When CH3CH2CH2CH3 on the Co/Si-terminated (100) surface of CoSi is calculated with rev-vdW-DF2, the ΔZPVE on adsorption is -0.02 eV, the q_Bader(ads) is 0.00 e, the adsorbate-induced work function change, one adsorbate per 1.17 nm² is -0.37 eV and the highest harmonic wavenumber of the adsorbate is 3006 cm⁻¹.